Computed values

r²SCAN run on CsAlH5As3O12 (Cc) finished: energy separation between the two highest valence bands = 0.00 eV
r2SCAN+rVV10 run on C5H7N3S (#14) finished: energy separation between the two highest valence bands = 0.00 eV
r²SCAN run on PdP2O7 (#14) finished: energy separation between the two highest valence bands = 0.09 eV
r²SCAN run on ZrIrZnAl (#216) finished: energy separation between the two highest valence bands = 0.00 eV
r²SCAN run on RbNd2CuS4 (#63) finished: energy separation between the two highest valence bands = 0.00 eV
r2SCAN+rVV10 run on C12H16N6Zn (#70) finished: energy separation between the two highest valence bands = 0.00 eV
r²SCAN run on Zn4OF6 (#186) finished: energy separation between the two highest valence bands = 0.00 eV
r²SCAN run on Ra2BiScO6 (Fm-3m) finished: energy separation between the two highest valence bands = 0.00 eV